Simulation summary

Within r2SCAN, a neutral Se vacancy defect (Vac_{Se}) (next to 2 Hf and 1 Sn) in a sheet of HfSn2S2Se4 (27-atom cell) is found to have a calculated widest gap near the Fermi level of 0.637 eV and a calculated gap between filled and empty levels of 0.637 eV.